- polar orthorhombic Hf0.5Zr0.5O2 (space group 29) with cation-site Er at 6.25% and compensating O vacancies on 1.56% of the O sublattice, clamped to the polar phase's (111) plane at 0% biaxial strain, in its own lowest orientation, one quasi-random Hf15Zr15Er2O63 cell: DFT-r2SCAN (remark: not checked against measurements) min(apc, bpc, cpc) 5.068 Å, length of the middle pseudocubic axis 5.111 Å, pseudocubic long-axis length 5.271 Å
- Y-substituted Pbca ZrO2 (antipolar orthorhombic), Y/(all cations) = 12.5%, compensating O vacancy site fraction = 3.12%, clamped to the polar phase's (001) plane at +2% biaxial strain, in its own lowest orientation, one quasi-random Zr28Y4O62 cell: DFT-r2SCAN (remark: not checked against measurements) min(apc, bpc, cpc) 5.025 Å, length of the middle pseudocubic axis 5.215 Å, pseudocubic long-axis length 5.404 Å
- antipolar orthorhombic (Pbca) HfO2 co-doped with 6.25 cat.% Si and 6.25 cat.% Sn, stress-free, one quasi-random Hf28Si2Sn2O64 cell: r²SCAN+rVV10 (remark: not checked against measurements) min(apc, bpc, cpc) 4.969 Å, length of the middle pseudocubic axis 5.047 Å, pseudocubic long-axis length 5.182 Å
- polar orthorhombic HfO2 (space group 29) with cation-site Sr at 3.12% and compensating O vacancies on 1.56% of the O sublattice, clamped to the polar phase's (001) plane at +2% biaxial strain, in its own lowest orientation, one quasi-random Hf31SrO63 cell: r²SCAN+rVV10 (remark: not checked against measurements) min(apc, bpc, cpc) 4.969 Å, length of the middle pseudocubic axis 5.123 Å, pseudocubic long-axis length 5.348 Å
- Tm-substituted Pbca HfO2 (antipolar orthorhombic), Tm/(all cations) = 12.5%, compensating O vacancy site fraction = 3.12%, stress-free, one quasi-random Hf28Tm4O62 cell: r²SCAN+rVV10 (remark: not checked against measurements) min(apc, bpc, cpc) 5.034 Å, length of the middle pseudocubic axis 5.102 Å, pseudocubic long-axis length 5.237 Å
- antipolar orthorhombic (Pbca) HfO2 with Gd on 12.5% of the cation sites and compensating vacancies on 3.12% of the O sites, clamped to the polar phase's (111) plane at 0% biaxial strain, in its own lowest orientation, one quasi-random Hf28Gd4O62 cell: DFT (LDA) (remark: not checked against measurements) min(apc, bpc, cpc) 5.010 Å, length of the middle pseudocubic axis 5.076 Å, pseudocubic long-axis length 5.182 Å
- Ga-substituted Pbca ZrO2 (antipolar orthorhombic), Ga/(all cations) = 6.25%, compensating O vacancy site fraction = 1.56%, clamped to the polar phase's (001) plane at +2% biaxial strain, in its own lowest orientation, one quasi-random Zr30Ga2O63 cell: DFT-r2SCAN (remark: not checked against measurements) min(apc, bpc, cpc) 4.954 Å, length of the middle pseudocubic axis 5.163 Å, pseudocubic long-axis length 5.386 Å
- P21/c monoclinic phase of HfO2 with Mg dopants on 3.12% of cation sites and W co-dopants on 3.12%, stress-free, one quasi-random Hf30MgWO64 cell: DFT (LDA) (remark: not checked against measurements) min(apc, bpc, cpc) 5.041 Å, length of the middle pseudocubic axis 5.130 Å, pseudocubic long-axis length 5.207 Å
- O-deficient, Ba-doped monoclinic Hf0.75Zr0.25O2 (P21/c), 6.25% of cation sites holding Ba and 3.12% of O sites empty for charge neutrality, stress-free, one quasi-random Hf23Zr7Ba2O62 cell: DFT-HSE06 (remark: not checked against measurements) min(apc, bpc, cpc) 5.127 Å, length of the middle pseudocubic axis 5.246 Å, pseudocubic long-axis length 5.322 Å
- Gd-substituted Pbca ZrO2 (antipolar orthorhombic), Gd/(all cations) = 12.5%, compensating O vacancy site fraction = 3.12%, clamped to the polar phase's (111) plane at -2% biaxial strain, in its own lowest orientation, one quasi-random Zr28Gd4O62 cell: DFT-PBEsol (remark: not checked against measurements) min(apc, bpc, cpc) 5.085 Å, length of the middle pseudocubic axis 5.118 Å, pseudocubic long-axis length 5.198 Å
- polar orthorhombic (Pca21) ZrO2 with Nd on 6.25% of the cation sites and compensating vacancies on 1.56% of the O sites, clamped to the polar phase's (111) plane at +2% biaxial strain, in its own lowest orientation, one quasi-random Zr30Nd2O63 cell: DFT-r2SCAN (remark: not checked against measurements) min(apc, bpc, cpc) 5.140 Å, length of the middle pseudocubic axis 5.166 Å, pseudocubic long-axis length 5.353 Å
- antipolar orthorhombic (Pbca) HfO2 with Y on 6.25% of the cation sites and compensating vacancies on 1.56% of the O sites, clamped to the polar phase's (001) plane at +1% biaxial strain, in its own lowest orientation, one quasi-random Hf30Y2O63 cell: r²SCAN+rVV10 (remark: not checked against measurements) min(apc, bpc, cpc) 4.990 Å, length of the middle pseudocubic axis 5.085 Å, pseudocubic long-axis length 5.297 Å